Calculated properties

| compound | symmetry | method | result | experiment |
|---|---|---|---|---|
| tetragonal ZnGa5Ge2N8 | P-42m | r2SCAN | mass density 6.03 g/cm^3; energy relative to competing phases 114 meV/atom; cohesive energy 4.26 eV/atom; density of states at the Fermi level 0.12 per eV per atom | - |
| HfZrCu2 | P1 | r2SCAN | mass density 9.71 g/cm^3; energy relative to competing phases 21 meV/atom; cohesive energy 5.11 eV/atom; density of states at the Fermi level 0.82 per eV per atom | - |
| garnet-type Ca3In2Si3O12 | - | r2SCAN | mass density 4.44 g/cm^3; energy relative to competing phases -19 meV/atom; cohesive energy 5.90 eV/atom | - |
| Ta4CN3 | Pm-3m | r2SCAN | mass density 15.04 g/cm^3; energy relative to competing phases 284 meV/atom; cohesive energy 7.63 eV/atom; density of states at the Fermi level 0.39 per eV per atom | - |
| tetragonal La2GeS | I41/amd | r2SCAN | mass density 5.59 g/cm^3; energy relative to competing phases -11 meV/atom; cohesive energy 5.42 eV/atom; density of states at the Fermi level 0.19 per eV per atom | - |
| Rb3KAu4Zn4 | P-3m1 | r2SCAN | mass density 5.96 g/cm^3; cohesive energy 2.12 eV/atom; density of states at the Fermi level 0.212 per eV per atom | - |
| monoclinic KGaTe2 | C2/c | r2SCAN+rVV10 | mass density 4.32 g/cm^3; energy relative to competing phases 15 meV/atom; cohesive energy 3.05 eV/atom | - |
| rhombohedral K4Dy3BiSe8 | R-3m | r2SCAN | mass density 5.25 g/cm^3; energy relative to competing phases 1 meV/atom | - |
| orthorhombic lead antimonate | Ima2 | r2SCAN | mass density 8.24 g/cm^3; energy relative to competing phases 4 meV/atom; cohesive energy 4.29 eV/atom | - |
| monoclinic CsFeAl2F9 | C2/c | r2SCAN | mass density 4.06 g/cm^3; energy relative to competing phases 7 meV/atom; cohesive energy 5.01 eV/atom | - |
| columbite iridium oxide | - | PBEsol | mass density 11.95 g/cm^3; energy relative to competing phases 89 meV/atom; density of states at the Fermi level 0.75 per eV per atom | IrO2 (tetragonal, P42/mnm): density = 11.66 g/cm³ |
| hexagonal Ge2Se3 | P63/mmc | vdW-DF-cx | mass density 5.73 g/cm^3; density of states at the Fermi level 0.29 per eV per atom | - |
| rhombohedral tellurium disulfide | R-3m | r2SCAN+D4 | mass density 4.23 g/cm^3; energy relative to competing phases 99 meV/atom | - |
| triclinic Ag2BeSiO4 | P1 | r2SCAN | mass density 5.88 g/cm^3; energy relative to competing phases 14 meV/atom; cohesive energy 5.11 eV/atom | - |
| hexagonal Be2B3N7 | P-62m | r2SCAN+rVV10 | mass density 2.31 g/cm^3; energy relative to competing phases 202 meV/atom; cohesive energy 5.88 eV/atom | - |
| trigonal InGe2O6 | P-31m | r2SCAN+rVV10 | mass density 6.19 g/cm^3; energy relative to competing phases 116 meV/atom; cohesive energy 4.76 eV/atom | - |